* ScTe (P63/mmc), (0001) surface, ending in half a plane of Te over Sc: r²SCAN workfunction 4.3 eV
* c-In₂O₃, zinc-titanium pair (ZnIn–TiIn): r²SCAN pairing energy (energy released on pairing) for Ti_In⁺ + Zn_In⁰ → (Ti_In–Zn_In)⁺ 0.21 eV, pairing energy (energy released on pairing) for Ti_In⁺ + Zn_In⁻ → (Ti_In–Zn_In)⁰ 0.47 eV
* Li₈Nb₇O₂₄Ta (#146), fluorine atom occupying an oxygen lattice site (FO), Wyckoff 9b, (x, y, z) = (0.02, 0.67, 0.22): r2SCAN with HSE06 band edges (remark: further charges may be stable) (+/0) defect level above the top of the valence band 4.24 eV, (+/0) defect level below the bottom of the conduction band 0.80 eV
* AgAl₂CuSe₄ (#121), fluorine atom occupying a selenium lattice site (FSe), at the defect's most favorable μ limit: r2SCAN with HSE06 band edges E_form at the VBM (q = +1) 1.17 eV, E_form at the VBM (q = 0) 2.68 eV, E_form at the VBM (q = -1) 3.32 eV
* MgO₆Ru₂ (#150), (10-10) surface plane, top layer O, then 2 O and MgRu: r²SCAN surface energy per unit area 1.2 J/m^2
* Cd₃O₄Zn (#31), (110) surface plane, top layer ZnO, then CdO, from the bulk band edges: HSE E_vac − E_VBM 6.8 eV
* Cd₃S₄Zn (#215), (110) surface plane, top layer S, then 2 Cd, from the bulk band edges: r²SCAN E_vac − E_VBM 6.2 eV
* alpha-quartz GeO₂, vacancy-hafnium pair (VGe–HfGe): r²SCAN (remark: Hf_Ge–v_Ge(-2) can rearrange into a lower defect; Hf_Ge–v_Ge(-4) may not be converged) (2-/4-) defect level above the top of the valence band 3.65 eV
* O₁₂Y₄Zr₃ (#2), vacant yttrium site (VY), most favourable growth environment for this defect, position 2i, (x, y, z) = (0.3, 0.13, 0.61): r2SCAN with HSE06 band edges (remark: further charges may be stable) E_form at the VBM (q = +3) 2.67 eV, E_form at the VBM (q = +2) 3.46 eV, E_form at the VBM (q = +1) 4.49 eV, E_form at the VBM (q = 0) 5.79 eV, E_form at the VBM (q = -1) 7.45 eV, E_form at the VBM (q = -2) 8.93 eV
* Au₂La (#191), (10-11) surface plane, top layer Au, then La: r²SCAN mean in-plane tensile surface stress 0.4 N/m
* anti-Th3P4-type Bi₃La₄, neutral vacant bismuth site (VBi), Bi-rich limit: r2SCAN+rVV10 ΔE_f 3.8 eV
* AgBi₂InS₅ (#36), fluorine atom occupying a sulfur lattice site (FS), site 4a: 0 0.43 0.93: r2SCAN with HSE06 band edges number of unpaired electrons (q = +1) 0.00, number of unpaired electrons (q = 0) 1, number of unpaired electrons (q = -1) 0.00